According to r²SCAN, PdAuGe₂ (P2₁/m, no. 11) has an electrons per atom (filled shells, Ge 4p) of 2.6 and a band centre from the Fermi level (filled shells, Ge 4p) of -3.94 eV.
According to r²SCAN, YCr₂Si₂C (P4/mmm, no. 123) has an electrons per atom (filled shells, Y 4d) of 2.2, a band centre from the Fermi level (filled shells, Y 4d) of -3.46 eV, an electrons per atom (filled shells, Cr 3d) of 5.2, a band centre from the Fermi level (filled shells, Cr 3d) of -2.64 eV, an electrons per atom (filled shells, Si 3p) of 2.9 and a band centre from the Fermi level (filled shells, Si 3p) of -3.76 eV.
At the r2SCAN+rVV10 level, C18H14Cl2CoN2 (P2/c) shows an electrons per atom (filled shells, N 2p) of 3.6, a band centre from the valence band top (filled shells, N 2p) of -5.45 eV, an electrons per atom (filled shells, H 1s) of 0.7, a band centre from the valence band top (filled shells, H 1s) of -6.34 eV, an electrons per atom (filled shells, Co 3d) of 7.3 and a band centre from the valence band top (filled shells, Co 3d) of -2.01 eV.
According to r2SCAN+rVV10, La₂ZnSe₄ (P2₁/m, no. 11) has an electrons per atom (filled shells, La 5d) of 1.7, an electrons per atom (filled shells, La 4f) of 0.2, a band centre from the valence band top (filled shells, La 4f) of -1.78 eV, an electrons per atom (filled shells, Zn 3d) of 10, a band centre from the valence band top (filled shells, Zn 3d) of -7.02 eV and an electrons per atom (filled shells, Se 4p) of 4.7.
According to r²SCAN, Ti₃Pd₄As₄ (I4̄2m, no. 121) has an electrons per atom (filled shells, As 4p) of 3.9 and a band centre from the valence band top (filled shells, As 4p) of -3.23 eV.
According to r²SCAN, Ca4Nb2O9 (P21/c) has an electrons per atom (filled shells, Nb 4d) of 2.6, a band centre from the valence band top (filled shells, Nb 4d) of -3.13 eV, an electrons per atom (filled shells, O 2p) of 5.1 and a band centre from the valence band top (filled shells, O 2p) of -1.59 eV.
According to r²SCAN, La₂Co₃Ge (R3̄m, no. 166) has an electrons per atom (filled shells, La 5d) of 2.5, a band centre from the Fermi level (filled shells, La 5d) of -2.37 eV, an electrons per atom (filled shells, La 4f) of 0.2, a band centre from the Fermi level (filled shells, La 4f) of -1.49 eV, an electrons per atom (filled shells, Co 3d) of 7.7 and a band centre from the Fermi level (filled shells, Co 3d) of -2.31 eV.
According to r²SCAN, MnCoNiGa (F4̄3m, no. 216) has an electrons per atom (filled shells, Mn 3d) of 5.7, a band centre from the Fermi level (filled shells, Mn 3d) of -2.49 eV, an electrons per atom (filled shells, Co 3d) of 7.9, a band centre from the Fermi level (filled shells, Co 3d) of -2.01 eV, an electrons per atom (filled shells, Ni 3d) of 8.8 and a band centre from the Fermi level (filled shells, Ni 3d) of -2.34 eV.
According to r²SCAN, Ca3MnAl3Si2 (P-62m) has an electrons per atom (filled shells, Mn 3d) of 5.6, a band centre from the Fermi level (filled shells, Mn 3d) of -3.06 eV, an electrons per atom (filled shells, Al 3p) of 2.6, a band centre from the Fermi level (filled shells, Al 3p) of -2.68 eV, an electrons per atom (filled shells, Si 3p) of 3.6 and a band centre from the Fermi level (filled shells, Si 3p) of -2.13 eV.
According to r²SCAN, Zr₂SnSb₂ (P4/mbm, no. 127) has an electrons per atom (filled shells, Sb 5s) of 1.6, a band centre from the Fermi level (filled shells, Sb 5s) of -9.78 eV, an electrons per atom (filled shells, Sb 5p) of 3.5 and a band centre from the Fermi level (filled shells, Sb 5p) of -3.17 eV.
At the r²SCAN level, Pd₅Sb (C2/m, no. 12) shows an electrons per atom (filled shells, Pd 4d) of 9.4, a band centre from the Fermi level (filled shells, Pd 4d) of -2.67 eV, an electrons per atom (filled shells, Sb 5s) of 1.5, a band centre from the Fermi level (filled shells, Sb 5s) of -10.25 eV, an electrons per atom (filled shells, Sb 5p) of 3.1 and a band centre from the Fermi level (filled shells, Sb 5p) of -4.83 eV.
At the r2SCAN+U level, FeGeMoO₆ (P4₂nm, no. 102) shows an electrons per atom (filled shells, Fe 3d) of 5.6, a band centre from the valence band top (filled shells, Fe 3d) of -5.90 eV, an electrons per atom (filled shells, Ge 4s) of 0.6, a band centre from the valence band top (filled shells, Ge 4s) of -8.09 eV, an electrons per atom (filled shells, Ge 4p) of 0.9 and a band centre from the valence band top (filled shells, Ge 4p) of -5.31 eV.